Calculated properties

At the a collision-limit estimate on ωB97M(2)//PBE0-D3(BJ) level, the gas-phase reaction RhCp(CO)(py) → RhCp(CO) + pyridine (py: pyridine) (remark: not checked against measurements; a ground state's spin is unsure) shows a log10 of an upper bound on the high-pressure rate constant in s⁻¹ (200 °C) of 0.8, a log10 of an upper bound on the high-pressure rate constant in s⁻¹ (300 °C) of 3.9 and a log10 of an upper bound on the high-pressure rate constant in s⁻¹ (400 °C) of 6.1.
At the a collision-limit estimate on ωB97M-V//PBE0-D3(BJ) level, the gas-phase reaction WCp(CO)2(NO) → W(CO)2(NO) + Cp (remark: not checked against measurements) shows a log10 of an upper bound on the high-pressure rate constant in s⁻¹ (200 °C) of -41.6, a log10 of an upper bound on the high-pressure rate constant in s⁻¹ (300 °C) of -30.6 and a log10 of an upper bound on the high-pressure rate constant in s⁻¹ (400 °C) of -23.0.
According to a collision-limit estimate on ωB97M-V//PBE0-D3(BJ), the gas-phase reaction GaH2Et → GaH2 + Et (remark: not checked against measurements) has a log10 of an upper bound on the high-pressure rate constant in s⁻¹ (200 °C) of -13.8, a log10 of an upper bound on the high-pressure rate constant in s⁻¹ (300 °C) of -8.2 and a log10 of an upper bound on the high-pressure rate constant in s⁻¹ (400 °C) of -4.2.
At the a collision-limit estimate on CCSD(T)//PBE0-D3(BJ) level, the gas-phase reaction GaH2F → GaH2 + F (remark: not checked against measurements) shows a log10 of an upper bound on the high-pressure rate constant in s⁻¹ (200 °C) of -44.5, a log10 of an upper bound on the high-pressure rate constant in s⁻¹ (300 °C) of -33.8 and a log10 of an upper bound on the high-pressure rate constant in s⁻¹ (400 °C) of -26.3.
At the a collision-limit estimate on PBE0-D3(BJ) level, the gas-phase reaction WCl5(NH3) → WCl5 + NH3 (remark: not checked against measurements; spin-orbit coupling is treated only roughly) shows a log10 of an upper bound on the high-pressure rate constant in s⁻¹ (200 °C) of 4.4, a log10 of an upper bound on the high-pressure rate constant in s⁻¹ (300 °C) of 6.5 and a log10 of an upper bound on the high-pressure rate constant in s⁻¹ (400 °C) of 8.0.
At the a collision-limit estimate on CCSD(T)//PBE0-D3(BJ) level, the gas-phase reaction [GaCl2(NH2)]2 → 2 GaCl2(NH2) (remark: not checked against measurements) shows a log10 of an upper bound on the high-pressure rate constant in s⁻¹ (200 °C) of -4.8, a log10 of an upper bound on the high-pressure rate constant in s⁻¹ (300 °C) of -0.2 and a log10 of an upper bound on the high-pressure rate constant in s⁻¹ (400 °C) of 3.0.
At the a collision-limit estimate on r²SCAN-D4//PBE0-D3(BJ) level, the gas-phase reaction AsCl2(NH2) → AsCl2 + NH2 (remark: not checked against measurements) shows a log10 of an upper bound on the high-pressure rate constant in s⁻¹ (200 °C) of -12.3, a log10 of an upper bound on the high-pressure rate constant in s⁻¹ (300 °C) of -7.1 and a log10 of an upper bound on the high-pressure rate constant in s⁻¹ (400 °C) of -3.4.
At the a collision-limit estimate on CCSD(T)//PBE0-D3(BJ) level, the gas-phase reaction Sn(tfac)2 → Sn(tfac) + tfac (tfac: trifluoroacetylacetonato) (remark: not checked against measurements) shows a log10 of an upper bound on the high-pressure rate constant in s⁻¹ (200 °C) of -19.5, a log10 of an upper bound on the high-pressure rate constant in s⁻¹ (300 °C) of -12.3 and a log10 of an upper bound on the high-pressure rate constant in s⁻¹ (400 °C) of -7.3.
At the a collision-limit estimate on ωB97M-V//PBE0-D3(BJ) level, the gas-phase reaction In(allyl)Me2 → InMe2 + allyl (remark: not checked against measurements) shows a log10 of an upper bound on the high-pressure rate constant in s⁻¹ (200 °C) of -4.3, a log10 of an upper bound on the high-pressure rate constant in s⁻¹ (300 °C) of -0.3 and a log10 of an upper bound on the high-pressure rate constant in s⁻¹ (400 °C) of 2.5.
At the a collision-limit estimate on ωB97M-V//PBE0-D3(BJ) level, the gas-phase reaction PdBr2 → PdBr + Br (remark: not checked against measurements; unsure, as CCSD(T) disagrees; a ground state's spin is unsure) shows a log10 of an upper bound on the high-pressure rate constant in s⁻¹ (200 °C) of -1.3, a log10 of an upper bound on the high-pressure rate constant in s⁻¹ (300 °C) of 1.7 and a log10 of an upper bound on the high-pressure rate constant in s⁻¹ (400 °C) of 3.8.
At the a collision-limit estimate on ωB97M(2)//PBE0-D3(BJ) level, the gas-phase reaction BCl2(NHiPr) → BCl2 + NHiPr (remark: not checked against measurements) shows a log10 of an upper bound on the high-pressure rate constant in s⁻¹ (200 °C) of -41.5, a log10 of an upper bound on the high-pressure rate constant in s⁻¹ (300 °C) of -30.7 and a log10 of an upper bound on the high-pressure rate constant in s⁻¹ (400 °C) of -23.1.
According to a collision-limit estimate on CCSD(T)//PBE0-D3(BJ), the gas-phase reaction Sn(OH)3 → Sn(OH)2 + OH (remark: not checked against measurements) has a log10 of an upper bound on the high-pressure rate constant in s⁻¹ (200 °C) of -1.9, a log10 of an upper bound on the high-pressure rate constant in s⁻¹ (300 °C) of 1.4 and a log10 of an upper bound on the high-pressure rate constant in s⁻¹ (400 °C) of 3.6.
According to a collision-limit estimate on ωB97M-V//PBE0-D3(BJ), the gas-phase reaction In(hfac) → In + hfac (hfac: hexafluoroacetylacetonato) (remark: not checked against measurements; spin-orbit coupling is treated only roughly) has a log10 of an upper bound on the high-pressure rate constant in s⁻¹ (200 °C) of -27.9, a log10 of an upper bound on the high-pressure rate constant in s⁻¹ (300 °C) of -20.0 and a log10 of an upper bound on the high-pressure rate constant in s⁻¹ (400 °C) of -14.4.
According to a collision-limit estimate on ωB97M(2)//PBE0-D3(BJ), the gas-phase reaction NbI5 → NbI4 + I (remark: not checked against measurements) has a log10 of an upper bound on the high-pressure rate constant in s⁻¹ (200 °C) of 1.8, a log10 of an upper bound on the high-pressure rate constant in s⁻¹ (300 °C) of 4.4 and a log10 of an upper bound on the high-pressure rate constant in s⁻¹ (400 °C) of 6.3.
At the a collision-limit estimate on ωB97M(2)//PBE0-D3(BJ) level, the gas-phase reaction GaMe3(NCMe) → GaMe3 + MeCN (NCMe: acetonitrile) (remark: not checked against measurements) shows a log10 of an upper bound on the high-pressure rate constant in s⁻¹ (200 °C) of 12.5.
According to a collision-limit estimate on ωB97M(2)//PBE0-D3(BJ), the gas-phase reaction Ga(EtCp)3 → Ga(EtCp)2 + EtCp (remark: not checked against measurements) has a log10 of an upper bound on the high-pressure rate constant in s⁻¹ (200 °C) of -7.7, a log10 of an upper bound on the high-pressure rate constant in s⁻¹ (300 °C) of -2.5 and a log10 of an upper bound on the high-pressure rate constant in s⁻¹ (400 °C) of 1.1.